Formula, Symmetry, Functional, Net moment [μB per atom]
rhombohedral lithium calcium ruthenium oxide (LiCa₃RuO₆), No. 167, HSE, 0.00
trigonal C2 Cl1 Cs3 N2, No. 164, r²SCAN, 0.00
rhombohedral lanthanum yttrium gallium oxide (La₂YGaO₆), No. 148, r²SCAN, 0.00
Y2Cu2O5, Pmmn, r²SCAN+U, 0.00